Simulation summary

| Compound | Symmetry | Case | Functional | Result |
|---|---|---|---|---|
| Sc5AlGaN7 | R3m, No. 160 | -1% equibiaxial strain in (0001) | r²SCAN | ε⊥ (normal to the (0001) plane) 0.391 % |
| Ti2Ni4ZnAl | P-3m1, No. 164 | - | SevenNet-0 (machine-learned potential) | bulk modulus B0 168 GPa |
| In3PBi2 | P4/mmm, No. 123 | - | HISS | theoretical band gap Eg 0.00 eV |
| RbNaBa2P2 | P-4m2, No. 115 | - | AM05 | wavenumber of the lowest-lying optical phonon at the Brillouin zone centre (negative if imaginary) 49.20 1/cm |